Calculated properties

At the GGA-PBEsol level, WTiAl10 (P312) (-3% uniaxial strain along [0001]) shows an atomic volume of 15.3 Å³/atom.
According to DFT-LDA, Nb₆Zn₇ (#166) (biaxial ε_∥ = -3%, (0001) plane) has an out-of-plane strain normal to (0001) of 2.297 %.